Computed values

- SnGeN2 [I-42d], at 16 GPa: LDA density of states within about 0.2 eV of the Fermi level 0.026 states/eV per atom
- Ti3GeO8 [No. 8]: r²SCAN (remark: doubtful: it includes the strain energy of another functional's geometry) formation energy -2.93 eV/atom
- Ge3Si5 [Cmm2], at 4 GPa: Tersoff (force field) (remark: without LO-TO splitting) highest zone-center phonon frequency 546 cm-1
- Sn3GeSi [No. 160], (0001)-plane biaxial strain: -1%: GFN1-xTB (tight binding) volume 28.8 Å³/atom
- TaNb2VO8 [No. 35], (001)-plane biaxial strain: -1%: r²SCAN longest distance from V to its first shell of neighbours 2.093 Å, strain normal to the (001) plane 0.944 %
- Cu9Ni [No. 187], ε_[11-20] = +2%, uniaxial: GGA-PBEsol volume 11.3 Å³/atom
- InScYN3 [No. 156]: GGA-PBE (remark: without LO-TO splitting) highest zone-center phonon frequency 574 cm-1
- ZnFe6Si [No. 10], ε_[100] = -1.6%, uniaxial: GGA-PBE density of states within about 0.2 eV of the Fermi level 0.636 states/eV per atom, spin polarisation near the Fermi level -1.66 %, largest spin moment on one atom 2.465 μB, energy relative to the unstrained cell 2.965 meV/atom, uniaxial stress, positive in tension -4.926 GPa
- AgLaSeTe [No. 14]: GGA-PBE hole mass (harmonic mean over directions) 0.279 m_e
- GST-124, two-dimensional (2D) nanosheet, biaxial in-plane strain ε = -1%: rSCAN energy relative to the unstrained cell 1.858 meV/atom, mean in-plane stress, positive in tension -1.273 N/m
- CuAuCs2O2 [No. 12]: GGA-PBE mean electron effective mass 1.25 m_e
- Ge4SSe2Te [No. 6], +2% biaxial strain parallel to (001), zero out-of-plane strain: r2SCAN+rVV10 hole mass (harmonic mean over directions) 0.463 m_e